Computed values

r²SCAN predicts that Cs4O (I41/amd, No. 141) has an electric field gradient Vzz at the O site of 0.36 10²¹ V/m², an asymmetry parameter of the electric field gradient at the oxygen site of 0.01 and a ¹⁷O quadrupolar coupling constant of 0.221 MHz.